* indium gallium zinc oxide in R3m, No. 160, ordered model: PBEsol (partly with r2SCAN force constants) + 3- and 4-phonon and isotope scattering (remark: not checked against measurements; the real, disordered material conducts heat much less well) mean phonon scattering rate at 300 K (1 THz) 8.2 ns⁻¹, mean phonon scattering rate at 300 K (1.5 THz) 23 ns⁻¹, mean phonon scattering rate at 300 K (2 THz) 40 ns⁻¹, mean phonon scattering rate at 300 K (3 THz) 130 ns⁻¹, mean phonon scattering rate at 300 K (4 THz) 190 ns⁻¹